Computed values

Compound & Symmetry & Case & Theory & Result \\
\hline
trigonal MnIr$_{3}$Al$_{2}$ & P$\bar{3}$m1 & - & PBEsol+DMFT & max. long-lived d moment (PM state) 3.674 μB; maximum short-time (τ = 0) d-shell moment 3.820 μB \\
hexagonal W$_{2}$Cr$_{2}$CN$_{3}$ & P$\bar{6}$m2 & Si substitutional on C, site fraction 1/4 & MS0 & substitution energy 1.01 eV \\
monoclinic Ga$_{2}$AsSb (001) surface & P2$_{1}$ & 10.9 Å thick film & PBEsol & electronic DOS in a window of about ±0.2 eV centered on the Fermi energy 0.386 states/eV per atom \\
rhombohedral Ca$_{2}$Y$_{2}$Au$_{3}$ & R$\bar{3}$m & neutral Y vacancy defect, 28-atom supercell, elemental reference states & MACE-MPA-0 (machine-learned potential) & E$_{f}$ 1.45 eV \\
tetragonal AuAgIn & P4/nmm & - & MACE-MPA-0 (machine-learned potential) & E$_{f}$ -0.11 eV atom⁻¹ \\
tetragonal In$_{2}$SbBi (110) surface & I$\bar{4}$2d & 7.0 Å thick film & PBEsol & surface energy per unit area 0.40 J/m^2 \\
monoclinic In$_{8}$P$_{6}$AsSb & Pm & neutral As self-interstitial, 32-atom supercell, elemental reference states & PET-OMat-S (machine-learned potential) & E$_{f}$ 2.34 eV \\
rhombohedral Co$_{3}$Zn$_{2}$Ge$_{2}$ (0001) surface & R$\bar{3}$m & 6.4 Å thick film & PBEsol & electronic DOS in a window of about ±0.2 eV centered on the Fermi energy 0.554 states/eV per atom \\
HfZrTiS3Se3 & R3 & - & r2SCAN+D3(BJ) & threshold energy for strong absorption (10 per micrometer) 1.313 eV; reflectance at 589 nm 44.42 %; n(589 nm) 3.357; extinction coefficient at 589 nm 2.275; n(193 nm) 1.869; extinction coefficient at 193 nm 1.903 \\
monoclinic Cd$_{4}$ZnS$_{4}$Te & C2 & - & SevenNet-0 (machine-learned potential) & volume per atom 26.6 A^3/atom \\
InGa3PSb3 & P1 & (010) surface, 4.3 Å film & PBEsol & electron affinity 3.82 eV \\
monoclinic ScAlTa$_{2}$O$_{8}$ & P2/m & neutral O vacancy defect (next to 2 Sc and 1 Ta), 24 atoms/cell & r2SCAN+rVV10 & theoretical widest DOS gap near the Fermi level E$_{F}$ 2.167 eV; theoretical energy separation between the highest filled and lowest empty states 0.000 eV \\